Simulation summary

We ran LAK on r2SCAN geometries on P63mc AlN containing 1.3×10²¹ cm⁻³ of Pb_Al substitutional defects (2.78% of Al sites) (neutral dopants arranged periodically, fixed undoped r2SCAN cell, without spin-orbit interaction) (remark: not checked against measurements) and found that its calculated Pb s in-gap level position (majority spin, mean) relative to the valence band maximum is 2.73 eV, its calculated bottom of the majority-spin Pb s level in the gap above the valence band edge is 2.57 eV, its calculated E_top of the majority-spin Pb s gap level − E_VBM is 2.81 eV, its filling of the majority-spin Pb s level in the gap is 100 % and its Pb weight of the majority-spin Pb s gap level is 35 %.